First-principles data

Crystal & Symmetry & Theory & Result \\
\hline
Ga₂Cu₂ZrY & No. 187 & optB88-vdW & density of electronic states g(E) within roughly 0.2 eV on either side of the Fermi level 0.763 states/eV per atom \\
La₂Ag₂SiZn & No. 156 & HSE06 hybrid DFT & density of electronic states g(E) within roughly 0.2 eV on either side of the Fermi level 0.703 states/eV per atom \\
CaB₂SiO₆ & No. 148 & HSE06 hybrid DFT & lowest zone-centre optic mode frequency (negative when imaginary) 192.6 1/cm \\
Mg2Ni3Si & R-3m & r2SCAN meta-GGA & formation energy -0.45 eV per atom \\